Simulation summary

crystal	system	functional	remark	result
SiO2/Si(001) (model 3)	Si atom (bonded to 3 Si at 2.35 to 2.42 Å; 2.0 Å from the defect's centre; 3.9 Å into the Si from the interface) at a Si vacancy (charge 0; 4.8 Å into the Si from the interface) in a stack	HSE06 ΔSCF	atoms' shifts narrowly missed their lab check; one small model of the interface; the frozen core made Si's shifts 12% too large in test molecules	Si 2p XPS chemical shift from the mean binding energy inside the defect-free silicon 0.30 eV
atomistic model 4 of SiO2 on the basal planes of 4H-SiC	Si atom (bonded to 4 C at 1.80 to 1.92 Å; 1.8 Å from the defect's centre; 1.3 Å into the 4H-SiC from the interface at the C face (000-1) of 4H-SiC) at a C dangling bond (backed by three Si) (charge -1; 0.8 Å into the 4H-SiC from the interface at the C face (000-1) of 4H-SiC) in a stack	PBEsol ΔSCF on HSE06 geometries	atoms' shifts narrowly missed their lab check; one small model of the interface; the frozen core made Si's shifts 12% too large in test molecules	Si 2p XPS chemical shift from the mean binding energy in the defect-free 4H-SiC interior -0.70 eV; Si 2p initial-state shift with respect to the average binding energy in the interior of the 4H-SiC without the defect -0.79 eV; total minus initial-state Si 2p core-level shift, both referenced to the mean line inside defect-free 4H-SiC 0.09 eV
diamond cubic Si	Mg(Si) defect, charge -2, atom: Si with 3 Si at 2.32 Å and 1 Mg at 2.50 Å, 2.5 Å from the defect	HSE06 ΔSCF on r2SCAN geometries	such values missed their lab check; one k-point can split like atoms by about 0.3 eV; the frozen core may make Si's shifts 10 to 20% too large	binding-energy shift of the Si 2p photoemission peak from its position in the defect-free material -1.59 eV